First-principles data

According to HSE06, LaCo2Ga2B (P4/mmm, No. 123) has a theoretical energy band gap of 0.0 eV. At the r2SCAN+SOC level, Ga4Al2N4SbP (Cm) (+3% biaxial strain in the (100) plane) shows a theoretical energy band gap of 0.0 eV. According to HSE06, MgAl2GeN4 (I-42m, No. 121) has a theoretical energy band gap of 4.7 eV. According to PBE0+SOC, CsSrBi (P4/nmm) has a theoretical energy band gap of 1.5 eV. At the r2SCAN-L level, CsNbCl6 (R-3, No. 148) (at p = 8 GPa) shows a theoretical energy band gap of 2.1 eV. At the HSE06 level, Pt2AgAu (P2/m, No. 10) (+1% biaxial strain parallel to (001)) shows a theoretical energy band gap of 0.0 eV. At the rSCAN level, Ru3P2 (P-3m1) shows a theoretical energy band gap of 0.0 eV. According to HSE06, RbCu4S3 (P4/mmm, No. 123) (constrained to the KCu4S3 lattice) has a theoretical energy band gap of 0.0 eV. At the HSE06 level, Ge3P4 (P-43m) shows a theoretical energy band gap of 0.8 eV. At the PBEsol level, Rb3Ag3Sb2 (R-3m, No. 166) (constrained to the Cs3Ag3Sb2 lattice) shows a theoretical energy band gap of 1.3 eV. According to HSE06, Al2B2P3As (P3m1) (+3% shear strain between [0001] and [11-20]) has a theoretical energy band gap of 0.7 eV. At the HSE06 level, Cu2GaScTe4 (I-4, No. 82) shows a theoretical energy band gap of 1.5 eV. According to PBEsol, TiMoGeC3 (P3m1, No. 156) (+1.6% biaxial strain parallel to (0001)) has a theoretical energy band gap of 0.0 eV. At the r2SCANh level, PbBiO2F (P21/m, No. 11) shows a theoretical energy band gap of 3.3 eV. At the HSE06 level, MgHgS2 (Pmn21, No. 31) shows a theoretical energy band gap of 2.6 eV. According to HSE06, Rb2ThAu2Se4 (C2/m, No. 12) (constrained to the Rb2ThAu2Te4 lattice) has a theoretical energy band gap of 1.8 eV. According to r2SCAN, Al4P2AsSb (Pmm2, No. 25) (at p = 2 GPa) has a theoretical energy band gap of 0.7 eV. According to optB88-vdW, Zr2Zn3Ga (Pmm2, No. 25) has a theoretical energy band gap of 0.0 eV. According to HSE06, MgCd3Te3Se (Pm, No. 6) has a theoretical energy band gap of 1.7 eV. According to mTASK, MgCd3S3Se (P3m1, No. 156) (at p = 1 GPa) has a theoretical energy band gap of 2.9 eV. According to LDA, C4O6 (P21/c, No. 14) (at p = 4 GPa) has a theoretical energy band gap of 3.7 eV. At the HSE06 level, HfTiS2Se2 (C2/m) shows a theoretical energy band gap of 0.6 eV. At the LDA (VWN) level, Al2AsSb (P-4m2, No. 115) (constrained to the Ga2AsSb lattice) shows a theoretical energy band gap of 0.6 eV. According to BEEF-vdW, BaZn2AgGe (I4mm, No. 107) (constrained to the BaMg2AgGe lattice) has a theoretical energy band gap of 0.0 eV.